[r2SCAN shifted to the HSE06 gap] Ag7Zr6F31 [R-3]: refractive index at long wavelengths = 1.67, electronic permittivity = 2.78, refractive index at 589 nm = 1.68, birefringence at long wavelengths = 0.012, birefringence at 589 nm = 0.013, Abbe number = 61